With GGA-PBEsol, we obtain for TiMoN2 (space group P-6m2) (remark: doubtful: it includes the strain energy of another functional's geometry) a formation energy of -1.15 eV/atom.
Calculations on Ni2GeSi (space group Pmc21) with GGA-PBEsol (remark: doubtful: it includes the strain energy of another functional's geometry) yield a formation energy of -0.46 eV/atom.